Task: estimate the ωB97M-V/SMD//B3LYP-D4 with no outer waters and a literature proton hydration energy result for the aqueous half-reaction [As(C6H4O2)(OH)4]⁻ + 2 e⁻ ⇌ [AsO2(C6H4O2)]³⁻ + 2 H2O (ligand, in any protonation state: catecholate) (remark: this method missed its lab check; the method's mean absolute error on like measurements is 0.49 V).
Answer: standard reduction potential E° versus the standard hydrogen electrode -0.79 V

Task: estimate the ωB97M-V/C-PCM//B3LYP-D4 with no outer waters and a literature proton hydration energy result for the [WCl5(H2O)]/[WCl5(H2O)]⁻ half-cell couple (aq) (remark: the same calculation in ωB97M-V/SMD missed its lab check; a species may have a lower form).
Answer: standard reduction potential E° versus the standard hydrogen electrode 1.35 V

Q: What does r2SCAN-D4/SMD//B3LYP-D4 with no outer waters and a literature proton hydration energy give for the 0/−1 couple [Cu(H2P2O7)(H2O)5]/[Cu(H2P2O7)(H2O)2]⁻ in water, with 3 H2O released (ligand, in any protonation state: pyrophosphate) (remark: the same calculation in ωB97M-V/SMD missed its lab check; the method's mean absolute error on like measurements is 0.26 V)?
A: The standard reduction potential E° versus the standard hydrogen electrode is 0.05 V.

Task: estimate the ωB97M-V/C-PCM//B3LYP-D4 with no outer waters and a literature proton hydration energy result for the aqueous half-reaction [Ce(C5H7O2)(H2O)6]³⁺ + H2O + e⁻ ⇌ [Ce(C5H7O2)(H2O)7]²⁺ (ligand, in any protonation state: acetylacetonate) (remark: the same calculation in ωB97M-V/SMD missed its lab check).
Answer: standard reduction potential E° versus the standard hydrogen electrode 2.84 V